| crystal | space group | system | functional | remark | result |
|---|---|---|---|---|---|
| AlB₂P₂As | P3m1 | (112̄0) slab, 8.7 Å thick film | HSE06@PBE | - | calculated band gap 1.21 eV |
| Al₉NbTa₂ | C2/m | V_{Ta}⁰ defect, vs. pure elements, 24 atoms/cell | MS2 | doubtful: it includes the strain energy of another functional's geometry | formation energy 1.93 eV |